Simulation summary

| crystal | symmetry | case | theory | quadrupole coupling eQVzz/h of ²⁷Al [MHz] | net spin on the atom (in its Voronoi cell) [electrons] |
|---|---|---|---|---|---|
| α-Al2O3 | R-3c | C on Al's site next to F on O's site, charge +1, spin 1/2, about C1 symmetry, nucleus: Al with 5 O at 1.83 to 2.13 Å and 1 F at 1.85 Å, 3.17 Å from the atom with the most spin | PBEsol on HSE06 geometries | -6.58 | 0.009 |